Calculations on an O vacancy in the interfacial region between Al2O3 and the As-terminated In0.5Ga0.5As(001) substrate (3.6 Å into the amorphous Al2O3 from interface 2, the lower As-terminated (001) face of In0.5Ga0.5As against Al2O3, at a site bonded to 3 Al, Fermi level at the VBM of In0.5Ga0.5As, against O2 molecules) with r2SCAN (remark: one site in one model; includes a wider rearrangement of the stack; a lower structure may be missing; not checked against measurements) yield a defect formation energy E_f for q = +2 of 5.25 eV. Calculations on substitutional Pb on the Al site (Pb_Al) in ScAl7N8 (space group No. 8) (alloy with ordered site occupancy, 2a crystallographic site with 4 adjacent nitrogen atoms, 1.91 Å away on average) with DD-RSH-CAM (remark: this method missed its lab check) yield a most positive stable charge state of 1 e. With LDA, we obtain for Bi/Sc co-doped SrTiO3 perovskite (1 Bi replacing Sr and 1 Sc replacing Ti per 8 f.u.) (one quasi-random cell, stress-free, space group R3, pseudocubic axes a ≤ b ≤ c) (remark: the same calculation in r2SCAN+rVV10 missed its lab check; the cell is polar, so this may be a frozen ferroelectric's response; omits the quantum motion that keeps real SrTiO3 non-polar) a polar soft-mode frequency ωSM along a of 55 cm-1, a b-axis soft-mode frequency of 55 cm-1, a frequency of the soft mode polarized along c of 55 cm-1, a soft-mode fraction of the ionic dielectric constant along a of 0.13, a fractional soft-mode contribution to ε_ion along b of 0.13 and a proportion of the ionic dielectric response along c arising from the soft phonon of 0.13. Calculations on the aqueous conversion of [Cu(H2P2O7)(H2O)2]⁻ (distorted T-shaped, singlet, ligand bound by 1 phosphoryl O, protonated at phosphoryl O ×2) to [Cu(H2P2O7)(H2O)]⁻ (T-shaped, singlet, ligand bound by 2 phosphoryl O, protonated at phosphoryl O ×2) (balanced by liquid water; ligand, in any protonation state: pyrophosphate) with r2SCAN-D4/SMD//B3LYP-D4 with no outer waters (remark: not checked against measurements) yield a ΔG⦵ at 25 °C of -4.7 kJ mol⁻¹. With LAK on r2SCAN geometries, we obtain for an In atom (bonded to 5 O at 2.00 to 2.18 Å) (the higher in coupling of 2 such) in a-InGaO (In:Ga = 2:1) (quenched, defect-free, sample ID 8) (remark: such values missed their lab check, which had only other elements; a learned potential made the glass) a quadrupole coupling constant C_Q of ¹¹⁵In of 145 MHz. Calculations on an O atom (bonded to 3 Ga; 2.70 Å from the defect) at interstitial H (charge -1; as a hydroxyl; nearest metals Ga at 2.3 Å, Ga at 2.4 Å, Ga at 2.6 Å, Zn at 2.7 Å and Ga at 3.1 Å) in amorphous Ga-Zn oxide (Ga:Zn = 5:1) with LAK on r2SCAN geometries (remark: such values missed their lab check; a learned potential made the glass; metals trap two of the electrons) yield a nuclear quadrupole coupling constant C_Q of ¹⁷O of 5.95 MHz. Calculations on [TiO(H2O)5]²⁺ + C3H6O3 = [Ti(C3H5O3)(OH)(H2O)3]²⁺ + 2 H2O (aqueous) (ligand, in any protonation state: L-lactate) with PBE0-D3(BJ)/SMD//B3LYP-D4 with 12 explicit outer waters (remark: not checked against measurements, and ωB97M-V/SMD's mean absolute error on binding constants is 2.5 log units) yield a log10 equilibrium constant (25 °C) of 5.3. Calculations on an N atom (bonded to 2 H and C, and to Ir of the surface; donating 2 H bonds to O) of intact adsorbed MeNH2 on Ir(111), with a quarter layer of O in fcc hollows (2×2) (coverage 0.98 per nm²) with r2SCAN+rVV10 yield a d(N–H) of 1.02 Å, a d(N–C) of 1.48 Å, a length of the N-Ir bond to the substrate of 2.15 Å, a r(H···O) of the shortest donated H-bond of 2.29 Å and a vertical position with respect to the top non-H surface atom prior to adsorption of 1.0 Å. With RPBE//r2SCAN+rVV10, we obtain for the reaction O-W(NtBu)2(NMe2)* → O-WH(NtBu)2* + MeN=CH2 (β-hydride elimination; following O-H* + W(NtBu)2(NMe2)2 → O-W(NtBu)2(NMe2)* + HNMe2; the grafted W is bonded to one O of the surface) on SiO2(101) (α-cristobalite, 4.9 single silanols/nm²) (1.63 nm² surface cell) (remark: not checked against measurements) a barrier height ΔE‡ of 2.45 eV and an activation barrier for the reverse reaction, starting from the adsorbed products of 0.68 eV. With rev-vdW-DF2, we obtain for the dissociation of adsorbed CH3CH2I into adsorbed CH3CHI and H on CH2CHCHCH2-precovered Ru(0001) (2.0 CH2CHCHCH2 per nm²) (1.02 nm² surface supercell) (remark: this method missed its lab check on clean surfaces' barriers; only an estimate, as no saddle converged; further bonds break past the saddle; the top lies below the separated reactants or products) an activation energy from the adsorbed reactant of 0.61 eV. With r2SCAN, we obtain for an O atom (bonded to 2 Ga and 1 Zn; 2.82 Å from the defect) at an O vacancy holding two H (charge +2; as one H on metal and a hydroxyl; the missing O was bonded to 2 Ga and 1 Zn; nearest metals Ga at 1.6 Å, Zn at 2.7 Å, Ga at 2.8 Å, Ga at 2.8 Å and Ga at 3.1 Å) in amorphous mixed oxide of indium, gallium and zinc in the atomic proportions 1:2:1 (remark: not checked against measurements; a learned potential made the glass; without the cell's charged background, about 0.2 eV higher per unit of positive charge; with the core hole its sign may differ) an O 1s binding energy shift without final-state effects, relative to the O average in the defect-free film of 0.42 eV and an initial-state ΔBE(O 1s) vs. the same atom without the defect of 0.34 eV. With r2SCAN, we obtain for a He interstitial defect (He_i) in Pt (space group No. 225) (other low-energy He position, CN = 6 (Pt), 1.97 Å to the nearest regular Pt lattice site) (remark: run without spin, though r2SCAN would give the crystal moments) a minimum He-Pt distance of 2.15 Å. With optB88-vdW//rev-vdW-DF2, we obtain for SiHCl3 adsorbed on Si-terminated Mo3Si(110) precovered with 3.7 PF3 per nm² (1.35 nm² cell) (remark: the same calculation in rev-vdW-DF2 missed its lab check on clean surfaces) a binding energy to the surface (negative if bound) of -0.73 eV. Calculations on an In atom (bonded to 5 O; 3.74 Å from the defect) at an O vacancy (charge 0; the missing O was bonded to 1 In and 3 Zn; nearest metals Zn at 1.5 Å, Zn at 1.6 Å, Zn at 1.6 Å, In at 2.4 Å and Zn at 3.6 Å) in amorphous In-Ga-Zn oxide (In:Ga:Zn = 1:1:4) with r2SCAN (remark: not checked against measurements; a learned potential made the glass; with the core hole its sign may differ) yield an In 1s binding energy shift without final-state effects, relative to the In average in the defect-free film of 0.17 eV and an initial-state ΔBE(In 1s) vs. the same atom without the defect of 0.05 eV. With HSE06 on r2SCAN geometries, we obtain for a Ga atom (bonded to 4 O; 3.90 Å from the defect) at interstitial H (charge -1; as H on metal; nearest metals Ga at 1.5 Å, Ga at 3.3 Å, Zn at 3.3 Å, Ga at 3.3 Å and Ga at 3.4 Å) in amorphous Ga-Zn oxide (Ga:Zn = 2:1) (remark: such values missed their lab check; a learned potential made the glass; usually not the lowest form at this charge; includes a lasting rearrangement of the glass) a gallium-71 quadrupolar coupling C_Q of 19.9 MHz. Calculations on the reaction Sn(C2H5)3* + F* + Zn(C2H5)2(g) → Sn(C2H5)4* + ZnF(C2H5)(g) at a top Sn atom (originally bonded to 5 O and 1 F) on fluorinated rutile SnO2(110) slab with 9.3 surface F per nm² (surface unit cell of 1.29 nm²) with RPBE//r2SCAN+rVV10 (remark: not checked against measurements; a state may be metastable; sensitive to the slab's thickness) yield a reaction energy for uptake of the ligand of 0.83 eV. Calculations on Si3H8 adsorbed on Co/Si-terminated CoSi(100) precovered with 1.3 iPr-amd per nm² (1.56 nm² cell, iPr-amd: N,N'-diisopropylacetamidinate) with rev-vdW-DF2 (remark: an adsorbate has partly split; an adsorbed state may be short-lived; it may split as it lands) yield a net Bader charge of the adsorbate of -0.19 e, an adsorption-induced work function change of 0.14 eV and an upper end of the adsorbate's harmonic vibrational spectrum of 2171 cm-1. With r2SCAN+rVV10, we obtain for a free-standing (11-20) film of 10 cation layers cut from α (corundum, R-3c) Ga2O3 (indexed on a 5.0 × 5.0 × 13.4 Å cell, bare) (remark: not checked against measurements) an average surface M–O_2c bond length of 1.81 Å, an average net atomic charge (Bader) of surface oxygen with 2 cation neighbors of -1.23 e, an average surface M–O_3c bond length of 1.97 Å, an average net atomic charge (Bader) of surface oxygen with 3 cation neighbors of -1.26 e, an average surface M–O_4c bond length of 2.05 Å and an average net atomic charge (Bader) of surface oxygen with 4 cation neighbors of -1.30 e. With r2SCAN-D4/SMD//B3LYP-D4, we obtain for Si–O bond cleavage in SiF3-OSiH3 (a cluster model of SiO2) by aqueous NH2OH attacking through its O atom (3 additional explicit H₂O, etchant at 1 mol L⁻¹, associative reaction path) (remark: this method missed its lab check) a Gibbs energy ΔG at 25 °C of the third intermediate (an adduct) referenced to infinitely separated reactants of -15.5 kJ mol⁻¹, a relative Gibbs energy of intermediate 4 (adduct, 25 °C, separated reactants taken as zero) of 5.1 kJ mol⁻¹, a Gibbs energy change from the separated reactants to the fifth intermediate (adduct) at 25 °C of 4.5 kJ mol⁻¹, a Gibbs energy of the sixth activated complex (Si-O cleavage) minus the summed Gibbs energies of the isolated reactants at 25 °C of 13.4 kJ mol⁻¹ and a ΔG of the product complex vs. separated reactants (25 °C) of -14.0 kJ mol⁻¹. Calculations on H2O* → OH* + H* on Ru/Si-terminated RuSi(110) (CsCl-type) with 13.4 O per nm² already adsorbed (0.97 nm² surface supercell) with harmonic transition-state theory on optB88-vdW//rev-vdW-DF2 (remark: the same calculation in rev-vdW-DF2 missed its lab check on clean surfaces' barriers; the surface itself rearranges; the layer has a lower arrangement that the search missed; the layer rearranges into a higher form than its reference, and a lower one may exist; may include a further rebuilding of the surface) yield a log10 kf(200 °C) in s⁻¹ of 2.7, a log10 kf(300 °C) in s⁻¹ of 4.5 and a log10 kf(400 °C) in s⁻¹ of 5.7. With r2SCAN, we obtain for a Zn atom (bonded to 4 O; 3.77 Å from the defect) at interstitial H (charge -1; as a hydroxyl; nearest metals Zn at 2.3 Å, Zn at 2.3 Å, Ga at 2.4 Å, Zn at 2.4 Å and Zn at 2.6 Å) in amorphous Ga-Zn oxide (Ga:Zn = 1:5) (remark: such values missed their lab check; a learned potential made the glass; it may ionize in a larger cell; metals trap two of the electrons, and in HSE06 such forms are almost never as stable as charge +1; the sign means little, as η is near 1) an electric quadrupole interaction constant C_Q(⁶⁷Zn) of -22.0 MHz and an electric field gradient asymmetry parameter of 0.95. Calculations on the reaction NH3(g) → NH2* + H* (dissociative adsorption) at two bonded surface atoms (bare C and bare C) on otherwise H-covered diamond(110) (1.07 nm² cell) with ωB97M-V//r2SCAN+rVV10 (remark: r2SCAN+rVV10 missed its lab check on barriers) yield a surface reaction barrier from the adsorbed reactant, E_act of 1.05 eV, a ΔETS with reactants at infinite separation as reference of 0.80 eV and a reverse reaction barrier of 3.12 eV. Calculations on Os on Al's site in NiAl (space group Pm-3m) with RPBE on r2SCAN geometries (remark: not checked against measurements) yield a solution energy of Os relative to bulk Os and bulk Al of 2.45 eV. Calculations on an O atom (bonded to 4 In at 2.10 to 2.27 Å) in amorphous In-Ga-Zn oxide (In:Ga:Zn = 10:1:1) (defect-free, quenched sample 6) with r2SCAN with semicore states (remark: such values missed their lab check; a learned potential made the glass) yield a nuclear quadrupole coupling constant C_Q of ¹⁷O of 2.17 MHz. Calculations on the reaction HfH(cyclo[CCHCHCHCH])Cp(NH)* → HfH(cyclo[CCHCHCHCH])(Cp)* + NH* on Hf/N-terminated HfN(100) with rev-vdW-DF2 yield a hafnium-nitrogen distance in the activated complex (bond being broken) of 2.95 Å, a modulus of the imaginary harmonic frequency of the transition structure on a rigid slab of 102 cm-1, a Q_ads^TS (Bader, net) of -1.73 e and a ZPE correction to the forward barrier of -0.05 eV. Calculations on F-43m ZnSe containing 6.9×10²⁰ cm⁻³ of As_Se defects (3.12% of Se sites) (neutral dopants in a periodic supercell, undoped r2SCAN lattice parameters, without SOC) with TASK on r2SCAN geometries (remark: not checked against measurements) yield a Fermi energy below the valence band edge for jellium doping of the pure host to the same hole density of 0.145 eV. With PBEsol, we obtain for the band of the scissor of SiH2 bonded to Cl and Ge (one mode per cell) at the reacting site after the step SiH2Cl2(g) → SiH2Cl* + Cl* (at two bonded surface atoms (bare Si and bare Ge)) on H/Si(110) (H-capped everywhere but the reacting site) (1.3 nm² supercell) (remark: the product may have lower forms) a harmonic wavenumber of 869 cm-1. Calculations on HI* → H* + I* on tetragonal MoSi2(112), Si termination, I precoverage 6.5 nm⁻² (1.24 nm² surface supercell) with rev-vdW-DF2 (remark: this method missed its lab check on clean surfaces' barriers; the layer has a lower arrangement that the search missed; the surface itself rearranges) yield an ETS − E(gas-phase reactant) of 0.03 eV and a change in apparent activation energy relative to the clean surface, both measured from the gas phase of 0.31 eV. Calculations on the Ruddlesden-Popper form of Ca4Zr3O10 ((001) epitaxial film at a biaxial misfit strain of -2%, P21/c phase) with r2SCAN+rVV10 (remark: not checked against measurements; the Ruddlesden-Popper cell can't hold tilts that may lower it) yield a strain-induced energy change ΔE from the zero-stress state of 223.5 meV per formula unit and an in-plane stress (σxx + σyy)/2 (tensile positive) of -6.1 GPa. With PBEsol ΔSCF on r2SCAN+rVV10 geometries, we obtain for an O atom (bonded to S, and to Ti of the surface) of intact adsorbed SO2 on bare C54-TiSi2(001) (coverage 0.64 per nm²) (remark: its lab check passed, but had no case like this; the thin slab distorts; the surface is metastable, as it has a lower form; at best metastable, as a reacted form is lower) an O 1s core-level binding energy (CLBE, Fermi-level reference, aligned to one measured peak) of 531.64 eV. Calculations on Al3Sc (space group No. 221) (L1₂ structure, uniaxial-stress compression along [100]) with r2SCAN yield a lowest vibrational frequency of a small supercell strained 11% in compression (rigid translations removed, imaginary shown as negative) of 2.44 THz. Calculations on the gas-phase reaction CH3C(CH3)NCHCH2 → CH3C(CH2)NCHCH2 + H with PBE0-D3(BJ) (remark: not checked against measurements) yield an enthalpy of reaction at 298 K of 340.1 kJ mol⁻¹ and a ΔS_rxn (298 K, 1 bar) of 105 J/(mol K).